According to HISS, a peroxo species hosting self-trapped holes (charge state +2) in amorphous In-Ga-Zn-O (cation composition 2:3:1) (on atoms within a few Å of an O site at the top of the valence band, originally bonded to Ga at 1.86 Å, Zn at 1.88 Å, In at 2.06 Å) (remark: a learned potential made the glass; not checked against measurements, and a related check on crystals missed; a single hole may be bound too weakly; one site in one model; includes a lasting rearrangement of the glass; a lower form of another sort isn't counted) has a (+/2+) thermodynamic transition level below the conduction band edge of 2.15 eV and a (+/2+) thermodynamic transition level above the valence band edge of 1.41 eV.

At the harmonic transition-state theory on RPBE//rev-vdW-DF2 level, Nb(CH$_{3}$)Cl_ads → Nb(CH$_{3}$)_ads + Cl_ads on silicon-terminated NbSi$_{2}$(10$\bar{1}$2) shows a log10 k$_{fwd}$ (s⁻¹) at 200 °C of 6.7, a log10 k$_{fwd}$ (s⁻¹) at 300 °C of 7.9, a log10 k$_{fwd}$ (s⁻¹) at 400 °C of 8.8 and a common logarithm of the rate constant of the back reaction in s⁻¹ per site, at 300 °C and unit coverages of 8.8.

According to RPBE on rescaled rev-vdW-DF2 geometries, a single Ga-for-Cu substitution in the uppermost atomic plane of Cu(100) (remark: the same calculation in rev-vdW-DF2 missed its lab check on pure metals) has a substitution energy E$_{sub}$ with GaH$_{3}$ gas minus 3/2 H$_{2}$ as the Ga reservoir and solid Cu as the Cu reservoir of -1.81 eV and a ΔE$_{seg}$ (this site minus the equivalent site at 5.4 Å depth) of -0.28 eV.

At the RPBE//rev-vdW-DF2 level, Ni(CH$_{2}$CHCH$_{2}$)(CH$_{2}$CHCH)(ads) → Ni(CH$_{2}$CHCH$_{2}$)(ads) + CH$_{2}$CHCH(ads) on NiSi$_{2}$(111) with Si termination (remark: this method puts whole depositions too far uphill) shows a ΔE$_{rxn}$ (species adsorbed separately) of -0.62 eV.

According to HSE06 on r²SCAN geometries, an O atom (neighbours Ga at 1.81 Å (which has 4 O), Zn at 1.90 Å (4 O), Zn at 1.95 Å (3 O); 2.83 Å from the defect) at an O vacancy (charge +1; the missing O was bonded to 1 Ga and 3 Zn; nearest metals Zn at 1.4 Å, Zn at 2.1 Å, Zn at 2.2 Å, Ga at 2.3 Å and Zn at 3.4 Å) in amorphous Ga-Zn mixed oxide with a molar Ga-to-Zn ratio of 1:5 (remark: not checked against measurements; a learned potential made the glass; this form is never the stable one in HSE06) has an A$_{iso}$(¹⁷O) of -38.0 MHz, a ¹⁷O hyperfine principal value (smallest in magnitude) of -29.8 MHz, a ¹⁷O hyperfine tensor eigenvalue of second-largest magnitude of -30.0 MHz and a largest-magnitude principal value of the ¹⁷O hyperfine tensor of -54.3 MHz.

At the HSE level, a Ti vacancy in anatase (TiO$_{2}$) (charge -1, spin 1/2, about Cs symmetry, nucleus: O with 1 O at 1.31 Å and 2 Ti at 2.01 to 2.23 Å, 1.31 Å from the atom with the most spin) (remark: this charge is never the stable one; the state is in doubt) shows a ¹⁷O principal hyperfine coupling constant (smallest in magnitude) of 31.1 MHz, a ¹⁷O A-tensor eigenvalue of intermediate magnitude of 38.0 MHz, a largest-magnitude principal value of the ¹⁷O hyperfine tensor of -192 MHz and a core-polarization contribution to the ¹⁷O isotropic hyperfine coupling constant of 63.2 MHz.

At the r²SCAN-D4//ωB97X-D3(BJ) level, the gas-phase dissociative ionization e⁻ + Rh(chd) → Rh⁺ + chd + 2 e⁻ (chd: 1,3-cyclohexadiene) (remark: not checked against measurements; an atom's spin-orbit lowering may be too small) shows a reaction threshold energy from thermochemistry at 0 K of 9.90 eV.

According to CCSD(T)//ωB97X-D3(BJ), the gas-phase ion-pair formation e⁻ + Ni(MeCp) → Ni⁺ + MeCp⁻ + e⁻ (remark: not checked against measurements) has a reaction threshold energy from thermochemistry at 0 K of 9.11 eV.